DFT results

## DyCdGa in P6̄2m, #189
r²SCAN results
electronic DOS at the Fermi energy: 0.12 per eV per atom

## Y₆Zn₅Si in Cmmm, #65
r²SCAN results
reflectance at a wavelength of 450 nm: 52 %
reflectance at a wavelength of 550 nm: 53 %
reflectance at a wavelength of 633 nm: 54 %
reflectance at a wavelength of 650 nm: 54 %

## Pb₂CoPoO₆ in P1̄, #2
r2SCAN+U results
m_h* (7° from b): 1.4 mₑ
hole mass 16° off the a-axis: 1.6 mₑ
hole effective mass m_h* at 17° from the (001) normal: 9.0 mₑ

## LiTiVO5 in C2/c
r²SCAN results
energy above the convex hull: 43 meV per atom
cohesive energy (E_coh): 5.93 eV/atom
density: 3.32 g/cm3

## C44H22F4N4 in P-1
HSE results
calculated E_gap: 0.80 eV

## Na₂NdSmS₄ in P2/m, #10
r2SCAN shifted to the HSE06 gap results
n_∞: 2.24
electronic dielectric constant: 5.02
589 nm refractive index: 2.36
Δn(λ → ∞): 0.124
refractive-index anisotropy at 589 nm: 0.153
ν_d: 13

## TiVSi in Pnma, #62
r²SCAN results
average interband ε₂ between 800 and 2500 nm: 34

## Cs2UF6 in P-3m1
r2SCAN+U results
Cs 5p orbital occupancy per atom: 5.9
band center ε_5p − E_VBM of occupied Cs states: -8.23 eV
U 6d orbital occupancy per atom: 1.2
band center ε_6d − E_VBM of occupied U states: -5.77 eV
U 5f orbital occupancy per atom: 2.7
band center ε_5f − E_VBM of occupied U states: -1.42 eV

## Ca₂Pd₃ZnAl₄ in P4̄m2, #115
r²SCAN results
mean atomic volume: 19.0 Å^3/atom

## Sr₂(OH)₂BrCl in P3m1, #156
r²SCAN results
VB1–VB2 splitting: 0.00 eV

## Nb2MoCo in P4/mmm
r²SCAN results
saturation magnetization: 0.25 T
P(E_F): 56 %

## ScNi₂Al₅ in Immm, #71
r²SCAN results
reflectance at a wavelength of 450 nm: 56 %
reflectance at a wavelength of 550 nm: 62 %
reflectance at a wavelength of 633 nm: 61 %
reflectance at a wavelength of 650 nm: 61 %

## Cs₂PaI₂Br₄ in C2/m, #12
r2SCAN+rVV10 results
formation enthalpy: -1.80 eV/atom

## Sc₃Ru₂RhAl₃ in P6̄2m, #189
r²SCAN results
Sc 3d orbital occupancy per atom: 1.7
occupied Sc 3d band centre relative to E_F: -2.30 eV
Ru 4d orbital occupancy per atom: 7.7
occupied Ru 4d band centre relative to E_F: -2.20 eV
Rh 4d orbital occupancy per atom: 8.6
occupied Rh 4d band centre relative to E_F: -3.02 eV

## C₁₂H₁₀Cl₂N₂O₄Pd in P1̄, #2
r2SCAN+rVV10 results
elastic stiffness C45: -13.6 GPa
elastic stiffness C46: -10.8 GPa
elastic stiffness C56: 1.7 GPa

## Ti6C3O2N in C2/m
r²SCAN results
hyperbolic window width: 0.00 eV
average interband ε₂ between 800 and 2500 nm: 33